compound, symmetry, system, functional, remark, result
β-Si3N4, -, "silicon antisite on the nitrogen site, charge 0, spin 1/2, on the N site with 3 Si at a mean 1.73 Å, about C3h symmetry", hybrid DFT (HSE06), this charge is never the stable one, net spin on all the N atoms 0.33 electrons; net spin on all the Si atoms 0.67 electrons
Si2N2O, Cmc21, "N on O's site, charge 0, spin 1/2, about Cs symmetry", PBEsol on HSE06 geometries, -, net spin on all the N atoms 0.96 electrons; net spin on all the O atoms 0.02 electrons; net spin on all the Si atoms 0.02 electrons